Computed values

Crystal	Case	Functional	Remark	Result
a 5-atom Re cluster on α-cristobalite SiO2(101) with 2.4 OSiMe3 and 2.4 OH per nm²	lowest heaped or upright form	r2SCAN+rVV10	may include a change of the surface itself; an atom lies within the surface	min. d(Re–Re), intracluster 2.26 angstrom; nearest-neighbour distance to surface H 1.96 angstrom; net Bader charge of the cluster 0.24 e; μ<sub>spin</sub>(cluster), Hirshfeld 0.9 μB; adhesion energy from a single-point free-cluster reference at the supported geometry (positive if bound) 2.86 eV
5-atom Re cluster on bare Ta-terminated θ-TaN(0001)	lowest-energy 3D or upright configuration	DFT (PBEsol)	-	min. d(Re–Re), intracluster 2.41 angstrom; nearest-neighbour distance to surface Ta 2.53 angstrom; net Bader charge of the cluster -1.79 e; μ<sub>spin</sub>(cluster), Hirshfeld 0.0 μB; adhesion energy from a single-point free-cluster reference at the supported geometry (positive if bound) 17.80 eV
Re_4 cluster on monolayer MoSe<sub>2</sub>	lowest-energy flat-lying configuration	r2SCAN+rVV10	-	min. d(Re–Re), intracluster 2.28 angstrom; nearest-neighbour distance to surface Se 2.44 angstrom; net Bader charge of the cluster 0.73 e; μ<sub>spin</sub>(cluster), Hirshfeld 0.1 μB; adhesion energy from a single-point free-cluster reference at the supported geometry (positive if bound) 3.37 eV
Ir(111)-supported Re6 cluster	lowest-energy flat-lying configuration	r2SCAN+rVV10	-	min. d(Re–Re), intracluster 2.53 angstrom; nearest-neighbour distance to surface Ir 2.50 angstrom; net Bader charge of the cluster 1.67 e; μ<sub>spin</sub>(cluster), Hirshfeld 1.2 μB; adhesion energy from a single-point free-cluster reference at the supported geometry (positive if bound) 22.08 eV